Simulation summary

At the r²SCAN level, Nb₅W₄Mn in #123 shows a m(Mn) of 2.57 Bohr magnetons.
According to r²SCAN, EuBi(PO₄)₂ in #119 has a m(Eu) of 5.97 Bohr magnetons.
At the r2SCAN+rVV10 level, BaLaBi in #139 shows a m(Ba) of 0.05 Bohr magnetons and a m(La) of 0.42 Bohr magnetons.
At the r2SCAN+U level, CsCaNpCl6 in P-31c shows a m(Np) of 3.70 Bohr magnetons.